According to HISS, GaNiRuMg (110) (space group F-43m) (4.2 Å thick film) has a work function φ of 3.78 eV.
At the r2SCAN level, Zn3Cu2PdSc2Hf (space group Amm2) shows a DOS near E_F (about ±0.4 eV) of 0.672 states/eV per atom.
According to LDA, L12 ZrAl3 (space group Pm-3m) has a DOS near E_F (about ±0.4 eV) of 0.420 states/eV per atom.
According to PET-OMat-S (machine-learned potential), ZnSrSb2 (space group I4/mmm) has an elastic modulus C44 of 17.83 GPa, a Poisson's ratio from the Hill-averaged bulk and shear moduli of 0.277, a longitudinal wave velocity of the polycrystalline aggregate of 3.255 km/s, a transverse elastic wave velocity in the polycrystal of 1.808 km/s and a Debye temperature derived from elastic moduli of 196.5 K.
According to MACE-MPA-0 (machine-learned potential), In3ZnCo8Mn4 (space group Pm-3m) has a transverse elastic wave velocity in the polycrystal of 2.752 km/s and a Debye temperature derived from elastic moduli of 387.1 K.
According to PBEsol, Au on the Zn site in Zn6Mo (space group Fm-3m) (sublattice concentration 1/24) has a DOS near E_F (about ±0.4 eV) of 0.626 states/eV per atom.
According to r²SCAN+D3(BJ), C on the N site (6-fold site) in HfZnN2 (space group P3m1) (sublattice concentration 1/18) (remark: doubtful: the moment doesn't fit the electron count, so bands are partly filled on this k-mesh) has a total magnetic moment per cell of 0.852 μ_B and a maximum site-projected spin moment of 0.204 μ_B.
At the r2SCAN level, CuUSb2 (100) (space group P4/nmm) (4.3 Å thick film) (remark: doubtful: it includes the strain energy of another functional's geometry) shows a surface energy of 0.70 J m-2.
At the mBEEF level, Bi2O2Te (space group I4/mmm) shows a DOS near E_F (about ±0.4 eV) of 0.054 states/eV per atom.
At the PBEsol level, a thin (100)-oriented layer of FeCuSb (about 8 Å thick, with silver in place of the outermost copper) shows a work function φ of 4.53 eV.
According to DD-RSH-CAM, I on the Se site in SnAlAgSe4 (space group I-4) (sublattice concentration 1/20) has a computed widest band gap in the vicinity of the Fermi level of 1.194 eV, a computed HOMO-LUMO gap of 0.897 eV, a total magnetic moment per cell of 1 μ_B and a maximum site-projected spin moment of 0.194 μ_B. In the lab, undoped SnAlAgSe4 (tetragonal) shows a band gap of 1.85 eV.
At the LDA level, a neutral H interstitial in Ge4Si11C (space group Cm) (32-atom cell) shows a DOS near E_F (about ±0.4 eV) of 0.091 states/eV per atom.
According to LDA, NbV5Ta (space group P-1) has a DOS near E_F (about ±0.4 eV) of 1.515 states/eV per atom.
According to LDA, a neutral S-on-Ag antisite defect in AgMgKS2 (space group P2/c) (relative to the pure elements, supercell of 40 atoms) (remark: doubtful: it includes the strain energy of another functional's geometry) has a defect formation enthalpy ΔH_f of 1.01 eV.
According to r²SCAN+SOC, a neutral Te monovacancy in Pd6TaTe (space group P4/mmm) (relative to the pure elements, supercell of 32 atoms) (remark: doubtful: it includes the strain energy of another functional's geometry) has a defect formation enthalpy ΔH_f of 1.36 eV.
According to HSE06, a neutral Te-on-Hg antisite defect (site 2 of 4) in Hg6SeTe5 (space group P2) (24 atoms per supercell) has a computed widest band gap in the vicinity of the Fermi level of 0.325 eV and a computed HOMO-LUMO gap of 0.000 eV.
According to rVV10, a neutral native Te interstitial in W2Nb2STe7 (space group P3m1) (36 atoms per supercell) (remark: doubtful: the cell, or its vacuum, may be too small for this result) has a DOS near E_F (about ±0.4 eV) of 0.481 states/eV per atom.
According to MACE-MPA-0 (machine-learned potential), SnGe2Si2 (001) (space group C2/m) (H-terminated 11.0 Å slab) has a surface energy referenced to the bulk and molecular H2 of 0.388 J m-2.
According to PET-OMat-S (machine-learned potential), a neutral Ag monovacancy in Ag2Au9Pd (space group P4/mmm) (relative to the pure elements, supercell of 24 atoms) has a defect formation enthalpy ΔH_f of 0.62 eV.
At the PET-OMat-S (machine-learned potential) level, In3Ti4 (10-11) (space group P63/m) (7.8 Å thick film) shows a surface energy of 1.29 J m-2.
According to r²SCAN+rVV10+SOC, Ir substituting for Pt in PtSi2 (space group Pnnm) (1 in 8) has a DOS near E_F (about ±0.4 eV) of 0.311 states/eV per atom.
At the HSE06 level, ZnY6Se5 (space group C2/m) (remark: doubtful: it includes the strain energy of another functional's geometry) shows a formation energy of -1.75 eV/atom.
At the HSE06 level, Cu2MgSe2 (11-20) (space group R-3m) (7.8 Å thick film) shows a surface energy of 0.44 J m-2.
According to HSE06, RuOsP4 (110) (space group P2/m) (5.0 Å thick film) (remark: doubtful: it includes the strain energy of another functional's geometry) has a surface energy of 1.16 J m-2.